DFT-PBEsol predicts that Al<sub>2</sub>InLuO<sub>6</sub> in P4/mmm has a lowest Γ-point phonon frequency excluding acoustic modes (imaginary reported as negative) of -369.2 1/cm.
DFT-r2SCAN predicts that MnAg2 in C2/m has a mean density of states in a window of roughly ±0.2 eV centred on E<sub>F</sub> of 0.414 states/eV per atom and a largest single-site spin moment (m<sub>max</sub>) of 4.241 Bohr magnetons.
DFT-r2SCAN gives NiAgGa4 in P4/mmm a V/N of 16.8 Å3/atom.
DFT-r2SCAN predicts that Ca2SnO4 in Pbam (+2% biaxial strain in the (100) plane) has an energy relative to the unstrained structure of 8.102 meV per atom and an average in-plane stress (tensile positive) of 5.117 GPa.